RuO₂ (100)/NdHg (110) was studied in r2SCAN+rVV10, where its work of separation equals 3.34 J m-2, its smallest cross-interface atomic separation equals 2.25 Å and its CPD equals 2.31 eV.

Within r²SCAN, ScSi/BeTe (001) is found to have an energy per unit interface area of 0.250 J m-2.

BeF₂ (101̄0)/BeSe (110) was studied in r2SCAN+rVV10, where its work of separation equals 1.13 J m-2, its smallest cross-interface atomic separation equals 1.54 Å and its dipole potential step across the interface equals 0.241 eV.

the NaF (100)/4H SiC (101̄0) interface was studied in r2SCAN+rVV10 with HSE06 band edges, where its VBM of NaF relative to SiC equals -4.11 eV and its CBM of NaF relative to SiC equals 1.58 eV.

Within r2SCAN+rVV10 with HSE06 band edges, B₆O (0001) with a MoSi₂ (110) overlayer, lattice match 3 (remark: this method failed a lab check: a barrier's change between two metals on one substrate) is found to have an n-type SBH of 0.349 eV and a p-type SBH of 2.46 eV.

Pt (100)/orthorhombic CaSnO₃ (010) was studied in r2SCAN+rVV10, where its smallest cross-interface atomic separation equals 2.11 Å and its dipole potential step across the interface equals 0.685 eV.

Pnma Co2Si(100) on R-3m B(01-12) was studied in r2SCAN+rVV10, where its smallest cross-interface atomic separation equals 1.93 Å and its dipole potential step across the interface equals -0.693 eV.

Within r2SCAN+rVV10, 1L-ZrSe₃ on a Ga (010) electrode (remark: the sheet didn't stay whole) is found to have an ideal work of separation (unrelaxed) of 1.25 J m-2, an interfacial separation d_int of 2.56 Å, a work function Φ of the contact of 4.87 eV and an E_vac(with sheet) − E_vac(without sheet) of 0.0906 eV.

Within r2SCAN+rVV10, WSSe on PtTeSe is found to have an interlayer binding energy per unit area of 16.2 meV Å⁻², an interface spacing of 3.49 Å and an interlayer dipole step of -0.143 eV.

P-43m Cu3VS4(110) on Fm-3m Mg2Ge(110) was studied in r2SCAN+rVV10, where its work of separation equals 1.06 J m-2, its smallest cross-interface atomic separation equals 2.33 Å and its dipole potential step across the interface equals -0.324 eV.

BeTe (110) with a Ru (0001) overlayer was studied in r2SCAN+rVV10 with HSE06 band edges (remark: this method failed a lab check: a barrier's change between two metals on one substrate), where its n-type SBH equals 1.13 eV and its p-type SBH equals 1.26 eV.

Within r2SCAN+rVV10 with HSE06 band edges, CaSe (100) with a TaN (101̄0) [P6̄2m] overlayer, lattice match 2 (remark: this method failed a lab check: a barrier's change between two metals on one substrate) is found to have an n-type SBH of 0.786 eV and a p-type SBH of 2.06 eV.

Pm-3m KMgF3(100) on R-3m Ba3P2O8(0001) was studied in r2SCAN+rVV10, where its work of separation equals 0.492 J m-2, its smallest cross-interface atomic separation equals 2.04 Å and its dipole potential step across the interface equals 2.02 eV.

LuMg (110)/SrBi₂O₄ (100) was studied in r2SCAN+rVV10, where its smallest cross-interface atomic separation equals 2.02 Å and its dipole potential step across the interface equals 1.48 eV.

Within r2SCAN+rVV10, SiO₂ (001) [P4₁2₁2]/Si₂CN₄ (100), lattice match 2 is found to have a work of separation of 1.37 J m-2, a smallest cross-interface atomic separation of 1.62 Å and a dipole potential step across the interface of -0.0317 eV.

PtCoO₂ (011̄2)/CdTe (110) was studied in r2SCAN+rVV10 (remark: this method failed a lab check: work of separation), where its work of separation equals 0.644 J m-2.

Within HSE06 with r2SCAN's spin-orbit shift, the 2D heterostructure BiTeBr/phosphorene (remark: unreliable, as it has next to no gap) is found to have a calculated band gap of phosphorene of 1.55 eV.

Within r2SCAN+rVV10 with HSE06 band edges, the ZnF₂ (110)/tetragonal GeO₂ (100) interface is found to have a VBM of ZnF₂ relative to GeO₂ of -0.762 eV and a CBM of ZnF₂ relative to GeO₂ of 1.64 eV.

Within r2SCAN+rVV10, YGe (001)/K₂S (110) is found to have a smallest cross-interface atomic separation of 2.73 Å and a dipole potential step across the interface of 1.59 eV.

the TlF (001)/Ba₄Ta₂O₉ (0001) interface was studied in r2SCAN+rVV10 with HSE06 band edges, where its VBM of TlF relative to Ba₄Ta₂O₉ equals 0.380 eV and its CBM of TlF relative to Ba₄Ta₂O₉ equals -1.73 eV.

Fm-3m RbF(100) on Fm-3m Ba2MgWO6(100) was studied in r2SCAN+rVV10 with HSE06 band edges, where its VBM of RbF relative to Ba₂MgWO₆ equals -2.35 eV and its CBM of RbF relative to Ba₂MgWO₆ equals 1.10 eV.

Within r2SCAN+rVV10, hexagonal GaN (112̄0)/Ba₃SiO₅ (110) is found to have a work of separation of 1.73 J m-2, a smallest cross-interface atomic separation of 1.90 Å and a dipole potential step across the interface of 2.64 eV.

P-3m1 MgCl2(0001) on P-3m1 La2O2S(01-11), fit 3 was studied in r2SCAN+rVV10, where its work of separation equals 0.242 J m-2, its smallest cross-interface atomic separation equals 3.20 Å and its dipole potential step across the interface equals -0.111 eV.

Within r2SCAN+rVV10, ZnGa₂O₄ (100)/InN (112̄0) is found to have a work of separation of 2.86 J m-2, a smallest cross-interface atomic separation of 1.90 Å and a dipole potential step across the interface of 1.44 eV.

the β-Al₀.₅In₀.₂₅Ga₁.₂₅O₃/β-Al₁.₅In₀.₂₅Ga₀.₂₅O₃ heterojunction grown on β-Al₀.₅Ga₁.₅O₃(2̄01) was studied in a dielectric-dependent hybrid with spin–orbit coupling, where its CBM of β-Al₁.₅In₀.₂₅Ga₀.₂₅O₃ relative to β-Al₀.₅In₀.₂₅Ga₁.₂₅O₃ equals 0.752 eV, its calculated band gap of β-Al₀.₅In₀.₂₅Ga₁.₂₅O₃ equals 5.24 eV and its calculated band gap of β-Al₁.₅In₀.₂₅Ga₀.₂₅O₃ equals 6.34 eV.

Mn7Fe2Co3Ni6 (space group P4/mmm) was studied in r²SCAN, where its maximum local moment m_max equals 3.76 μB, its saturation magnetic polarisation Js equals 2.30 T, its modulus of the electron spin polarization P(EF) equals 9 % and its energy change from FM to the most stable non-FM ordering equals 32 meV per magnetic atom.

Within r2SCAN+rVV10, LuS (100)/La₂O₂Te (102) is found to have a smallest cross-interface atomic separation of 2.14 Å and a dipole potential step across the interface of 0.764 eV.

BeO (101̄0)/InSe (0001) [P6₃/mmc] was studied in r2SCAN+rVV10, where its work of separation equals 0.285 J m-2, its smallest cross-interface atomic separation equals 3.09 Å and its dipole potential step across the interface equals -0.0246 eV.

the MgO (100)/ScNiBi (110) interface was studied in r2SCAN+rVV10 with HSE06 band edges, where its VBM of MgO relative to ScNiBi equals -4.24 eV and its CBM of MgO relative to ScNiBi equals 2.25 eV.

the AlN/Ga₀.₃₇₅Al₀.₆₂₅N heterojunction grown on GaN(0001) was studied in HSE06 with spin–orbit coupling (remark: this method failed a lab check: barrier for holes), where its VBM of AlN relative to Ga0.375Al0.625N equals -0.152 eV.

NaSr₂CuTi₂Ta₂O₁₂ (space group No. 86) was studied in r²SCAN, where its mass density equals 6.49 g/cc, its decomposition energy ΔEd (compound minus competing phases) equals 71 meV per atom and its cohesive energy per atom equals 6.38 eV/atom.

Ag (110)/In₄Sn₃O₁₂ (001) was studied in r2SCAN+rVV10 (remark: this method failed a lab check: work of separation), where its work of separation equals 1.23 J m-2.